Calculated properties

DFT (LDA) gives polar orthorhombic (Pca21) HfO2 (stress-free, uniform polarization reversal through the tetragonal structure) (remark: the same calculation in r2SCAN+rVV10 missed its lab check; real films switch at far lower fields) an intrinsic coercive field from the path's steepest slope (forward) of 19.7 MV/cm and an intrinsic coercive field from the path's steepest slope (backward) of 19.6 MV/cm.
r²SCAN + T-matrix and Boltzmann transport predicts that substitutional Zr on the In site in ZnInGaO4 (R3m, no. 160) (ordered model, charge +1, no free-carrier scattering, averaged over directions) (remark: this method missed its lab check on dopants that give free carriers; the defect's scattering is probably a little low; the change in the bonds probably reaches beyond the atoms calculated; the real, disordered material conducts heat much less well) has a threshold defect concentration (lowering the lattice thermal conductivity at 300 K by 10%) of 2.4e+20 cm⁻³.
r²SCAN+rVV10 gives aniline adsorbed on bare α-quartz SiO2(0001), closed by siloxane bridges (coverage 0.70 per nm², intact) a net Bader charge on the adsorbate of 0.04 e and a vacuum level shift on adsorption of -0.27 eV.
rev-vdW-DF2 gives the dissociation of adsorbed SiH2Cl2 into adsorbed SiHCl2 and H on Mo(321) (remark: it probably has a faster way to split; the saddle is mainly another motion than the bond's breaking; further bonds break past the saddle) a Si-H distance in the transition state (breaking bond) of 1.54 Å, a magnitude of the transition state's imaginary frequency (rigid slab) of 140 cm-1, a net Bader charge on the adsorbate in the transition state of -0.25 e and a zero-point correction to the forward barrier of -0.07 eV.
harmonic transition-state theory on RPBE//rev-vdW-DF2 predicts that the detachment of a ligand from Ru(acac)3* to form Ru(acac)2* and acac* on the (10-11) facet of ruthenium (acac: acetylacetonate) (remark: close to its periodic image, so may depend on the cell's size) has a log10 of the forward rate constant in s⁻¹ (200 °C) of 10.1, a log10 of the forward rate constant in s⁻¹ (300 °C) of 10.7 and a log10 of the forward rate constant in s⁻¹ (400 °C) of 11.1.